{"formula": "Fe2P-type Pd2Ge", "case": "species: S, start: crystal", "xc": "PBEsol", "negative of the reaction energy (−ΔEr) with solid S [eV per S atom]": 0.36, "first-stage gravimetric S uptake capacity [%]": 22.5}
{"formula": "Rh2NbAl", "sg": "P4/mmm", "xc": "r2SCAN", "negative of the reaction energy (−ΔEr) with solid S [eV per S atom]": 2.09, "first-stage gravimetric S uptake capacity [%]": 4.4}
{"formula": "Ni2ZrTe3", "sg": "P2_1/m", "xc": "r²SCAN+rVV10", "remark": "the crystal is unstable", "negative of the reaction energy (−ΔEr) with solid S [eV per S atom]": 1.65}
{"formula": "Ni3Te4", "sg": "C2/m", "xc": "r²SCAN+rVV10", "remark": "the crystal is unstable", "negative of the reaction energy (−ΔEr) with solid S [eV per S atom]": 1.10}
{"formula": "VFeP", "sg": "Pnma", "xc": "r2SCAN", "negative of the reaction energy (−ΔEr) with solid S [eV per S atom]": 1.41, "first-stage gravimetric S uptake capacity [%]": 23.3}
{"formula": "RhSbTe", "sg": "P2_13", "xc": "r2SCAN", "negative of the reaction energy (−ΔEr) with solid S [eV per S atom]": 0.39, "first-stage gravimetric S uptake capacity [%]": 6.9}
{"formula": "Pt2FeAl", "sg": "I4/mmm", "xc": "r2SCAN", "remark": "the crystal is unstable", "negative of the reaction energy (−ΔEr) with solid S [eV per S atom]": 1.19}
{"formula": "CoTe2", "sg": "P-3m1", "xc": "r2SCAN", "remark": "the crystal is unstable", "negative of the reaction energy (−ΔEr) with solid S [eV per S atom]": 0.61}
{"formula": "Ni5Pd3", "sg": "P4/mmm", "xc": "r2SCAN", "remark": "the crystal is unstable", "negative of the reaction energy (−ΔEr) with solid S [eV per S atom]": 1.22}
{"formula": "Fe3Pt8Al", "sg": "C2/m", "xc": "r2SCAN", "remark": "the crystal is unstable", "negative of the reaction energy (−ΔEr) with solid S [eV per S atom]": 0.93}
{"formula": "CoSbTe", "sg": "Pmn21", "xc": "r2SCAN", "negative of the reaction energy (−ΔEr) with solid S [eV per S atom]": 0.72, "first-stage gravimetric S uptake capacity [%]": 12.3}